r²SCAN+U+rVV10 run on V3K6Cl14 in P3 finished: volume = 28 Å³ per atom
r²SCAN+rVV10 run on C12H8MnN4S2 in C2/c finished: volume = 12 Å³ per atom